Calculated properties

Q: What does r²SCAN give for Y2Ti4Al3C3 [C2/c]?
A: The resistivity × MFP, worst axis is 78.5 ×10⁻¹⁶ Ω m².

Q: What does r²SCAN+rVV10 give for IrRhLa₄Te₂ [P2/m, No. 10]?
A: The resistivity × MFP, worst axis is 21.6 ×10⁻¹⁶ Ω m².

Q: What does r²SCAN give for ReSm₂C₂ [Pnma, No. 62]?
A: The resistivity × MFP, worst axis is 37.6 ×10⁻¹⁶ Ω m².

Q: What does r²SCAN give for MoCoIr2 [Cmcm]?
A: The resistivity × MFP, worst axis is 16.4 ×10⁻¹⁶ Ω m².

Task: estimate the r²SCAN result for PtRhLa₂Ge₄ [Amm2, No. 38].
Answer: resistivity × MFP, worst axis 41.9 ×10⁻¹⁶ Ω m²

Task: estimate the r²SCAN result for Au₆AgY₂ [C2/m, No. 12].
Answer: resistivity × MFP, worst axis 23.1 ×10⁻¹⁶ Ω m²

Task: estimate the r²SCAN result for BiPt₃SbSe₂ [C2/m, No. 12].
Answer: resistivity × MFP, worst axis 48.0 ×10⁻¹⁶ Ω m²

Q: What does r²SCAN give for Ga₂Pd₉Hf [P4/mmm, No. 123]?
A: The resistivity × MFP, worst axis is 18.9 ×10⁻¹⁶ Ω m².